Computed values

[DFT-HSE06] N_O point defect close to the interface of amorphous Al2O3 on amorphous InGa3Zn2O8, 2.5 Å from interface 1 in a-InGa3Zn2O8, coordinated by 2 Ga and 2 Zn (remark: one site in one model; a metastable level; the glass itself may hold the carrier; includes a wider rearrangement of the stack; not converged with the cell's size; an unsure charge correction; this method missed its lab check; includes rebonding): vertical charge transition level above the VBM of amorphous InGa3Zn2O8 (charge +3 → +4) = 0.27 eV, relaxation energy after the vertical transition from charge +3 to +4 = 2.12 eV, ΔQ (+4/+3) = 28.3 amu^½ Å